Crystal	Symmetry	System	Functional	Remark	E(1+/1-) - E_VBM [eV]	E_CBM - E(1+/1-) [eV]
alpha-aluminum oxide	R3̄c	Sn dopant on an Al site	r2SCAN with HSE06 band edges	further charges may be stable	5.91	2.18